Computed values

With rSCAN, we obtain for NiCuSi2 [Pmn21] (remark: doubtful: it includes the strain energy of another functional's geometry) a formation energy of -0.11 eV per atom.
Calculations on LaScO3 [P3m1] with GGA-PBE yield a formation energy of -3.32 eV per atom.